Calculated properties

r2SCAN + SOC gives electrons in Sr6YAl(BO3)6 in R-3 a thermoelectric power at room temperature and a carrier density of 1e+18 cm⁻³ of -410 μV/K, a thermoelectric power at room temperature and a carrier density of 1e+19 cm⁻³ of -218 μV/K, a thermoelectric power at room temperature and a carrier density of 1e+20 cm⁻³ of -72 μV/K and a thermoelectric power at room temperature and a carrier density of 1e+21 cm⁻³ of -9 μV/K.